Computed values

| formula | symmetry | method | remark | formation energy [eV per atom] |
|---|---|---|---|---|
| Pt2 S3 Se2 Ta1 Te1 | Cm | rev-vdW-DF2 | doubtful: it includes the strain energy of another functional's geometry | -0.55 |
| Au1 Ga1 Hf1 | P-6m2 | PBEsol | doubtful: the cell's symmetry or starting geometry may have kept it from a lower structure | -0.57 |